First-principles data

[DFT-PBEsol] tetragonal Li2Ti3Ag5 (P4/nmm, No. 129): ρ = 6.94 g cm⁻³, electronic DOS g(EF) = 0.38 per eV per atom
[DFT-r2SCAN] monoclinic KBaRuO4 (C2/m, No. 12): largest atomic magnetic moment = 1.34 Bohr magnetons, magnetization = 0.00 T, E(lowest non-FM order) − E(FM) = -111.5 meV per magnetic atom
[DFT-PBE] tetragonal Rh2Pd2AuIn6 (P4/mmm, No. 123): modulus of rigidity (G) = 26 GPa, Young's modulus E = 72 GPa
[PBEsol, quasi-harmonic to first order] ScHfIr8 (Amm2): direction-averaged linear CTE at 300 K from PBEsol = 6.8 10⁻⁶/K, mean linear CTE (300–1000 K, PBEsol) = 7.2 10⁻⁶/K, average Grüneisen parameter at 300 K (PBEsol) = 2.24
[DFT-r2SCAN] tetragonal MgCN2 (I-4m2, No. 119): ρ = 1.92 g cm⁻³, E_coh per atom = 5.37 eV/atom
[DFT-PBE] cubic NaNdSe2 (Fd-3m, No. 227): formation energy = -1.69 eV/atom
[DFT-r2SCAN] rhombohedral CaLa3As3 (R3c, No. 161): mean atomic volume = 27.7 A^3/atom
[DFT-r2SCAN] rhombohedral NiMn2FeO6 (R3, No. 146): net magnetic moment μ = 1.40 μB/atom